Computed values

β-Si3N4 (space group P63/m), vacancy of Si, net spin 2 μB at charge 0 and 1 μB at charge -1 | r2SCAN meta-GGA (remark: such values missed their lab check) | effective phonon energy (charge 0, along the 0/-1 configuration coordinate) 60 meV | relaxation energy (charge -1, from the geometry of charge 0) 0.60 eV | Huang Rhys factor (charge -1, from the geometry of charge 0) 7.4 | effective phonon energy (charge -1, along the 0/-1 configuration coordinate) 68 meV | emission width at 0 K (electron capture at charge 0) 0.49 eV
m-zirconia, V_Zr, net spin 0 μB at charge -2 and 1 μB at charge -3, in a metastable form at charge -3 | DD-r²SCAN (remark: one charge is never the lowest (negative U); one vibration describes it poorly; such values missed their lab check) | effective phonon energy (charge -2, along the -2/-3 configuration coordinate) 76 meV | effective phonon energy (charge -3, along the -2/-3 configuration coordinate) 36 meV
monoclinic HZO (space group Pc), Y_Hf, net spin 1 μB at charge 0 and 0 μB at charge -1 | HISS (remark: the same atoms are lower as another defect; such values missed their lab check) | effective phonon energy (charge 0, along the 0/-1 configuration coordinate) 28 meV | relaxation energy (charge -1, from the geometry of charge 0) 1.43 eV | Huang Rhys factor (charge -1, from the geometry of charge 0) 42 | effective phonon energy (charge -1, along the 0/-1 configuration coordinate) 30 meV | emission width at 0 K (electron capture at charge 0) 0.56 eV
alpha-quartz silica, Al_Si, net spin 1 μB at charge 0 and 0 μB at charge -1 | r2SCAN meta-GGA (remark: such values missed their lab check) | effective phonon energy (charge 0, along the 0/-1 configuration coordinate) 40 meV | relaxation energy (charge -1, from the geometry of charge 0) 0.62 eV | Huang Rhys factor (charge -1, from the geometry of charge 0) 8.9 | effective phonon energy (charge -1, along the 0/-1 configuration coordinate) 46 meV | emission width at 0 K (electron capture at charge 0) 0.56 eV
monoclinic HfO2 (space group P21/c), Li on Hf's site, net spin 3 μB at charge +2 and 2 μB at charge +1 | r2SCAN meta-GGA (remark: the same atoms are lower as another defect; the spin is unsure; one charge would lose its carrier to a band; depends on the cell's size; such values missed their lab check) | effective phonon energy (charge +2, along the +2/+1 configuration coordinate) 25 meV | relaxation energy (charge +1, from the geometry of charge +2) 0.37 eV | Huang Rhys factor (charge +1, from the geometry of charge +2) 6.2 | effective phonon energy (charge +1, along the +2/+1 configuration coordinate) 31 meV | emission width at 0 K (electron capture at charge +2) 0.39 eV
silicon, nearest-neighbor Ge_Si–V_Si pair, net spin 1 μB at charge +1 and 0 μB at charge 0 | r2SCAN meta-GGA (remark: the spin is unsure; a lower electronic state was found; such values missed their lab check) | effective phonon energy (charge +1, along the +1/0 configuration coordinate) 13 meV | relaxation energy (charge 0, from the geometry of charge +1) 0.30 eV | Huang Rhys factor (charge 0, from the geometry of charge +1) 24 | effective phonon energy (charge 0, along the +1/0 configuration coordinate) 12 meV | emission width at 0 K (electron capture at charge +1) 0.03 eV
gallium nitride, nearest-neighbor Li_Ga–Hᵢ pair, net spin 1 μB at charge 0 and 0 μB at charge -1 | HSE06 hybrid DFT (remark: such values missed their lab check) | effective phonon energy (charge 0, along the 0/-1 configuration coordinate) 33 meV | relaxation energy (charge -1, from the geometry of charge 0) 0.71 eV | Huang Rhys factor (charge -1, from the geometry of charge 0) 16 | effective phonon energy (charge -1, along the 0/-1 configuration coordinate) 39 meV | emission width at 0 K (electron capture at charge 0) 0.45 eV
Si2N2O (space group Cmc21), vacancy of N, net spin 0 μB at charge +3 and 1 μB at charge +2 | r2SCAN meta-GGA (remark: the same atoms are lower as another defect; one charge is never the lowest (negative U); one vibration describes it poorly; such values missed their lab check) | effective phonon energy (charge +3, along the +3/+2 configuration coordinate) 39 meV | Huang Rhys factor (charge +2, from the geometry of charge +3) 79 | effective phonon energy (charge +2, along the +3/+2 configuration coordinate) 34 meV | emission width at 0 K (electron capture at charge +3) 0.53 eV
β-gallium oxide (space group C2/m), N_O, on the O site with 3 Ga neighbours at a mean 1.91 Å, net spin 1 μB at charge +2 and 0 μB at charge +1, in a metastable form at charge +1 | r2SCAN meta-GGA (remark: such values missed their lab check) | effective phonon energy (charge +2, along the +2/+1 configuration coordinate) 28 meV | relaxation energy (charge +1, from the geometry of charge +2) 1.53 eV | Huang Rhys factor (charge +1, from the geometry of charge +2) 49 | effective phonon energy (charge +1, along the +2/+1 configuration coordinate) 27 meV
c-indium oxide, Fe_In, on the In site with 6 O neighbours at a mean 2.18 Å, net spin 3 μB at charge +2 and 4 μB at charge +1, in a metastable form at charge +1 | r2SCAN meta-GGA (remark: a lower electronic state was found; such values missed their lab check) | effective phonon energy (charge +2, along the +2/+1 configuration coordinate) 33 meV | relaxation energy (charge +1, from the geometry of charge +2) 0.99 eV | Huang Rhys factor (charge +1, from the geometry of charge +2) 27 | effective phonon energy (charge +1, along the +2/+1 configuration coordinate) 33 meV
InGaZnO4 (space group P2/m), interstitial O, with its cations ordered, net spin 0 μB at charge +2 and 1 μB at charge +1 | r2SCAN meta-GGA (remark: one charge would lose its carrier to a band; one vibration describes it poorly; such values missed their lab check) | effective phonon energy (charge +2, along the +2/+1 configuration coordinate) 35 meV | effective phonon energy (charge +1, along the +2/+1 configuration coordinate) 27 meV